Calculated properties

r²SCAN predicts that MgMnN2 [I-42d] has an atomic volume of 12 Å³ per atom.